We ran DFT-r2SCAN on a neutral O vacancy in Sc2Ir2O7 in Fd-3m (O-rich) and found that its defect formation energy is 3.19 eV. When the point defect V_O^0 in 6H-strontium manganite in P6_3/mmc, #194 (oxygen-rich environment) is calculated with r2SCAN+U, the defect formation energy is 2.34 eV. When the point defect V_Ba^0 in orthorhombic Ba2O5Sc2 in Pbam, #55 (barium-rich environment) is calculated with DFT-r2SCAN, the defect formation energy is 8.55 eV. We ran r2SCAN+rVV10 on the point defect V_Te^0 in rhombohedral PbSb2Te4 in R-3m, #166 (tellurium-rich environment) and found that its defect formation energy is 1.81 eV. When a neutral Sc vacancy in Sc4GeSe3 in I4/mmm (Sc-rich) is calculated with r2SCAN+rVV10, the defect formation energy is 1.55 eV. We ran r2SCAN+rVV10 on the point defect V_Te^0 in monoclinic CdTe3Zn2 in Cc, #9 (tellurium-rich environment) and found that its defect formation energy is 2.82 eV. We ran DFT-r2SCAN on a neutral Au vacancy in BaAu2 in P6/mmm (Au-rich) and found that its defect formation energy is 0.97 eV. We ran r2SCAN+rVV10 on the point defect V_Cu^0 in orthorhombic AgCu2Y6 in Immm, #71 (copper-rich environment) and found that its defect formation energy is 0.79 eV. When a neutral O vacancy in MgNi4O6 in Cmcm (O-rich) is calculated with DFT-r2SCAN, the defect formation energy is 2.32 eV. When the point defect V_N^0 in trigonal N4Ti5 in P-3m1, #164 (nitrogen-rich environment) is calculated with DFT-r2SCAN, the defect formation energy is 2.98 eV. We ran r2SCAN+rVV10 on a neutral Mn vacancy in Mg3MnTe4 in P-4m2 (Mn-rich) and found that its defect formation energy is 3.14 eV. When the point defect V_Pb^0 in monoclinic O5Pb2Te in C2/c, #15 (lead-rich environment) is calculated with DFT-r2SCAN, the defect formation energy is 5.05 eV. We ran DFT-r2SCAN on the point defect V_S^0 in orthorhombic AsLa3S6 in Cmc2_1, #36 (sulfur-rich environment) and found that its defect formation energy is 2.11 eV. We ran DFT-r2SCAN on the point defect V_Ni^0 in cubic Laves phase CaNi2 (nickel-rich environment) and found that its defect formation energy is 1.34 eV. We ran DFT-r2SCAN on a neutral Mg vacancy in MgIrSn in F-43m (Mg-rich) and found that its defect formation energy is 2.26 eV. When a neutral Pt vacancy in LiPt7 in Fm-3m (Pt-rich) is calculated with DFT (LDA), the defect formation energy is 1.34 eV. When the point defect V_Zr^0 in monoclinic CuGe2Zr2 in C2/m, #12 (zirconium-rich environment) is calculated with DFT-r2SCAN, the defect formation energy is 3.03 eV. When a neutral O vacancy in Na6ScNb3Si6O24 in P1 (O-rich) is calculated with DFT-r2SCAN, the defect formation energy is 5.66 eV. We ran DFT-r2SCAN on a neutral Zn vacancy in K2ZnTe2 in Ibam (Zn-rich) and found that its defect formation energy is 2.50 eV. We ran DFT-r2SCAN on a neutral O vacancy in CrNbO4 in Pbcn (O-rich) and found that its defect formation energy is 5.42 eV. When the point defect V_N^0 in hexagonal InN3Ti4 in P6_3/mmc, #194 (nitrogen-rich environment) is calculated with DFT-r2SCAN, the defect formation energy is 3.43 eV. When the point defect V_W^0 in wolframite-type iron tungstate (tungsten-rich environment) is calculated with DFT-r2SCAN, the defect formation energy is 4.86 eV. When a neutral Zn vacancy in MgZn2Te3 in Cc (Zn-rich) is calculated with DFT-r2SCAN, the defect formation energy is 2.98 eV. We ran r2SCAN+rVV10 on the point defect V_Au^0 in rhombohedral Au3K3Sb2 in R-3m, #166 (gold-rich environment) and found that its defect formation energy is 1.13 eV. We ran r2SCAN+rVV10 on the point defect V_Ag^0 in tetragonal AgAsIn2S2 in I-4m2, #119 (silver-rich environment) and found that its defect formation energy is 0.90 eV. We ran DFT-r2SCAN on the point defect V_Al^0 in tetragonal Ag8Al4Tb in I4/mmm, #139 (aluminum-rich environment) and found that its defect formation energy is 1.24 eV. We ran DFT-r2SCAN on the point defect V_C^0 in tetragonal C4Ta3Zr in I4/mmm, #139 (carbon-rich environment) and found that its defect formation energy is 0.60 eV. When the point defect V_Sr^0 in tetragonal ClSb5Sr8 in I-4, #82 (strontium-rich environment) is calculated with r2SCAN+rVV10, the defect formation energy is 3.22 eV. We ran r2SCAN+rVV10 on the point defect V_Te^0 in monoclinic Cs2Pb2Te3 in C2/c, #15 (tellurium-rich environment) and found that its defect formation energy is 2.26 eV. We ran DFT-r2SCAN on the point defect V_C^0 in monoclinic C3Ho2Mo2 in C2/m, #12 (carbon-rich environment) and found that its defect formation energy is 1.67 eV. When the point defect V_Ta^0 in orthorhombic HfN3Ta2W3 in Pmmn, #59 (tantalum-rich environment) is calculated with DFT-r2SCAN, the defect formation energy is 3.04 eV. When a neutral S vacancy in K2Pd3S4 in Fddd (S-rich) is calculated with DFT-r2SCAN, the defect formation energy is 2.04 eV.